| crystal | symmetry | method | unscreened plasma frequency [eV] | root-mean-square Fermi velocity [×10⁵ m/s] | product of electrical resistivity ρ and carrier mean free path λ [×10⁻¹⁶ Ω m²] | minimum plasma frequency [eV] | ħω_p (max) [eV] | resistivity × MFP along the best axis [×10⁻¹⁶ Ω m²] |
|---|---|---|---|---|---|---|---|---|
| SrIn5Al | P4/mmm | r2SCAN meta-GGA | 6.23 | 10.3 | 14.1 | 6.03 | 6.34 | 14.0 |